DFT results

the reaction SiH4* → SiH3* + H* on Si-terminated tetragonal WSi2(112) precovered with 6.4 Br per nm², 1.24 nm² cell
functional: r2SCAN+rVV10//rev-vdW-DF2
remark: the same calculation in rev-vdW-DF2 missed its lab check on clean surfaces' barriers; the layer has a lower arrangement that the search missed; the surface itself rearranges
energy of the transition state relative to the gas-phase reactant: 0.59 eV

the reaction Ti(CH3)2Cp2* → Ti(CH3)Cp2* + CH3* on Si-terminated C54-TiSi2(111) precovered with 3.9 N(CH3)2 per nm², 1.82 nm² cell
functional: RPBE//rev-vdW-DF2
remark: the search may have missed a lower arrangement of the layer
energy of the transition state relative to the gas-phase reactant: 1.77 eV
energy of the transition state less that on the clean surface, both relative to the gas: 1.27 eV

dissociation of adsorbed (CH3)3CNH2 into adsorbed CH3C(CH2)(CH3)NH2 and H on CH3-precovered Ru(0001) (5.9 CH3 per nm²), 1.02 nm² cell
functional: rev-vdW-DF2
remark: this method missed its lab check on clean surfaces' barriers; any barrier to entering the layer is left out
energy of the transition state relative to the gas-phase reactant: 0.03 eV

the reaction HCOOH* → CHOH* + O* on Rh(111) precovered with 1.3 acac per nm², 1.57 nm² cell, acac: acetylacetonate
functional: RPBE//rev-vdW-DF2
remark: the barrier may be too high, as the path starts above the reactants' lowest state; any barrier to entering the layer is left out
energy of the transition state relative to the gas-phase reactant: 1.22 eV

reaction Cu(hfac)2* → Cu(CF3C(O)CC(CF3)O)(hfac)* + H* on Al-terminated θ-CuAl2(001) precovered with 2.7 C2H5 per nm², 1.83 nm² cell, hfac: hexafluoroacetylacetonate
functional: r2SCAN+rVV10//rev-vdW-DF2
remark: the same calculation in rev-vdW-DF2 missed its lab check on clean surfaces' barriers; the surface itself rearranges; a lower path, on which other bonds change too, may exist; further bonds break past the saddle
energy of the transition state relative to the gas-phase reactant: -3.33 eV

(CH3)3CNH2(ads) → CH3C(CH2)(CH3)NH2(ads) + H(ads) on Mo(110) at a F precoverage of 10.7 nm⁻², 1.12 nm² cell
functional: optB88-vdW//rev-vdW-DF2
remark: the same calculation in rev-vdW-DF2 missed its lab check on clean surfaces' barriers; the layer has a lower arrangement that the search missed; the layer rearranges into a higher form than its reference, and a lower one may exist; any barrier to entering the layer is left out
energy of the transition state relative to the gas-phase reactant: -0.61 eV

dissociation of adsorbed H2O2 into adsorbed OOH and H on PF3-precovered Ir(111) (2.9 PF3 per nm²), 1.03 nm² cell
functional: r2SCAN+rVV10//rev-vdW-DF2
remark: the same calculation in rev-vdW-DF2 missed its lab check on clean surfaces' barriers; any barrier to entering the layer is left out; a reactant or product has no intact minimum; further bonds break past the saddle
energy of the transition state relative to the gas-phase reactant: -0.19 eV

elementary step Si3H8* ⟶ SiH3SiH2* + SiH3* on NbSi2(10-12) (Si termination) precovered with 3.9 N(CH3)2/nm², 1.53 nm² cell
functional: rev-vdW-DF2
remark: this method missed its lab check on clean surfaces' barriers; the surface itself rearranges; the layer rearranges into a higher form than its reference, and a lower one may exist; any barrier to entering the layer is left out; only an estimate, as no saddle converged
energy of the transition state relative to the gas-phase reactant: 0.22 eV

reaction Al(N(CH3)2)2(Cp)* → Al(N(CH3)2)(Cp)* + N(CH3)2* on Al/Cu-terminated η2-CuAl(001) (axes b < c < a)
functional: optB88-vdW//rev-vdW-DF2
remark: the same calculation in rev-vdW-DF2 missed its lab check
energy of the transition state relative to the gas-phase reactant: -2.57 eV

dissociation of adsorbed Si2Cl6 into adsorbed SiCl2SiCl3 and adsorbed Cl on the Si-terminated (021) surface of ZrSi2 (c < a < b setting)
functional: rev-vdW-DF2
remark: this method missed its lab check; DFT didn't follow the whole path
energy of the transition state relative to the gas-phase reactant: -0.33 eV

the reaction HI* → H* + I* on Ni/Si-terminated NiSi(111) precovered with 6.0 I per nm², 1.16 nm² cell
functional: rev-vdW-DF2
remark: this method missed its lab check on clean surfaces' barriers
energy of the transition state relative to the gas-phase reactant: 0.44 eV

dissociation of adsorbed Al(CH3)2Cl into adsorbed Al(CH3)Cl and CH3 on the Al/Sc-terminated Al3Sc(111) surface bearing 5.2 I atoms per nm², 1.16 nm² cell
functional: r2SCAN+rVV10//rev-vdW-DF2
remark: the same calculation in rev-vdW-DF2 missed its lab check on clean surfaces' barriers; the layer rearranges into a higher form than its reference, and a lower one may exist; any barrier to entering the layer is left out
energy of the transition state relative to the gas-phase reactant: -0.12 eV

reaction Si3H8* → SiH3SiHSiH3* + H* on Si-terminated PtSi(011) (axes b < a < c) precovered with 15.8 Si per nm², 1.58 nm² cell
functional: RPBE//rev-vdW-DF2
remark: the surface itself rearranges; the search may have missed a lower arrangement of the layer
energy of the transition state relative to the gas-phase reactant: 1.01 eV
energy of the transition state less that on the clean surface, both relative to the gas: 0.52 eV

dissociation of adsorbed SiH2I2 into adsorbed SiH2I and adsorbed I on Ni-terminated δ-Ni2Si(100), axes ordered b < a < c, at a CH2CHCH2 precoverage of 2.9 nm⁻², 1.05 nm² cell
functional: optB88-vdW//rev-vdW-DF2
remark: the same calculation in rev-vdW-DF2 missed its lab check on clean surfaces' barriers; the barrier may be too high, as the path starts above the reactants' lowest state; the saddle has no imaginary mode on a rigid slab; the layer rearranges into a higher form than its reference, and a lower one may exist; the barrier may be too low, as DFT didn't follow the whole path
energy of the transition state relative to the gas-phase reactant: -0.41 eV
energy of the transition state less that on the clean surface, both relative to the gas: 1.84 eV

Si2Cl6(ads) → 2 SiCl3(ads) on TaSi2(10-12) (Si-terminated) with a preadsorbed I coverage of 5.2 nm⁻², 1.53 nm² cell
functional: RPBE//rev-vdW-DF2
remark: only an estimate, as no saddle converged
energy of the transition state relative to the gas-phase reactant: 2.53 eV

splitting of surface-bound SiH2I2 into adsorbed SiHI2 and one hydrogen adatom on the silicon-terminated (112) face of tetragonal MoSi2 precovered with 8.1 chlorine atoms per square nanometer, 1.24 nm² cell
functional: RPBE//rev-vdW-DF2
remark: the layer has a lower arrangement that the search missed; the surface itself rearranges; the layer rearranges into a higher form than its reference, and a lower one may exist; may include a further rebuilding of the surface
energy of the transition state relative to the gas-phase reactant: 3.33 eV

SiH2I2* dissociating to SiH2I* + I* on Co/Si-terminated CoSi(100) at 2.6 acac/nm², 1.56 nm² cell, acac: acetylacetonate
functional: r2SCAN+rVV10//rev-vdW-DF2
remark: the same calculation in rev-vdW-DF2 missed its lab check on clean surfaces' barriers; the slab's lower magnetic state isn't used
energy of the transition state relative to the gas-phase reactant: -0.90 eV

reaction Ni(CH2CHCH2)(Cp)* → Ni(cyclo[CCHCHCHCH])(CH2CHCH2)* + H* on Al/Ni-terminated NiAl(110) precovered with 5.3 CH3 per nm², 0.94 nm² cell
functional: RPBE//rev-vdW-DF2
energy of the transition state relative to the gas-phase reactant: 1.84 eV
energy of the transition state less that on the clean surface, both relative to the gas: 0.34 eV

surface reaction SiH2Cl2* → SiHCl2* + H* on silicon-terminated NiSi2(111) precovered with 5.2 CH2CHCH2/nm², 1.15 nm² cell
functional: rev-vdW-DF2
remark: this method missed its lab check on clean surfaces' barriers; the layer has a lower arrangement that the search missed; the barrier may be too high, as the path starts above the reactants' lowest state; the surface itself rearranges; the layer rearranges into a higher form than its reference, and a lower one may exist; the search may have missed a lower arrangement of the layer
energy of the transition state relative to the gas-phase reactant: 1.39 eV
energy of the transition state less that on the clean surface, both relative to the gas: 1.25 eV

reaction H2* → 2 H* on Al-terminated γ-TiAl(110) precovered with 13.9 N per nm², 1.37 nm² cell
functional: RPBE//rev-vdW-DF2
remark: the layer has a lower arrangement that the search missed; the surface itself rearranges; counts from the reactant's rearranged layer; the top may be too high, as its layer is in a higher form than the reactant's; may include a further rebuilding of the surface; a lower path may have been missed
energy of the transition state relative to the gas-phase reactant: 0.11 eV

elementary step Al(CH3)3* ⟶ Al(CH3)2* + CH3* on RuAl(100) (Al termination) precovered with 11.2 CO/nm², 1.07 nm² cell
functional: rev-vdW-DF2
remark: this method missed its lab check on clean surfaces' barriers; the surface itself rearranges; the layer rearranges into a higher form than its reference, and a lower one may exist; the path may rise further; only an estimate, as no saddle converged
energy of the transition state relative to the gas-phase reactant: 3.87 eV

elementary step Al(CH3)2Cl* → Al(CH3)2* + Cl* on IrAl(110) (Al/Ir termination, Ir precoverage 15.6 nm⁻²), 1.02 nm² cell
functional: optB88-vdW//rev-vdW-DF2
remark: the same calculation in rev-vdW-DF2 missed its lab check on clean surfaces' barriers; the barrier may be far too high, as the path may not begin at the reactant's lowest pose
energy of the transition state relative to the gas-phase reactant: -2.08 eV